Computed values

crystal  space group  system  functional  calculated energy band gap [eV]
trigonal Mg3SSe2(10-10) surface  P-3m1  6.6 Å film  DFT-r2SCAN  1.2